First-principles data

## Ti6Sn2O (space group P-3m1)
DFT-r2SCAN results
remark: the magnetic order is undecided
net spin moment: 0.00 Bohr magnetons per atom